Calculated properties

1. HfN (#225), In solute, rich limits set by the pure elements or spontaneous vacancies, ignoring other compounds: RPBE on r2SCAN geometries (remark: the same calculation in r2SCAN missed its lab check) activation energy for Hf-vacancy-mediated diffusion at equilibrium under Hf-rich conditions, referenced to the most stable site 4.86 eV, equilibrium activation energy Q for diffusion via N vacancies in the Hf-rich limit, measured from its lowest-energy site 5.53 eV, equilibrium activation energy Q for diffusion via Hf vacancies in the N-rich limit, measured from its lowest-energy site 4.09 eV, activation energy for N-vacancy-mediated diffusion at equilibrium under N-rich conditions, referenced to the most stable site 7.83 eV